Computed values

rev-vdW-DF2 run on GaAlNAs (space group No. 156) finished: average DOS within approximately ±0.2 eV of the Fermi level = 0.139 states/eV per atom
PBE+D3(BJ) run on tantalum molybdenum sulfide Ta4MoS10 (space group No. 8), ultrathin sheet, 2 layers finished: average DOS within approximately ±0.2 eV of the Fermi level = 0.496 states/eV per atom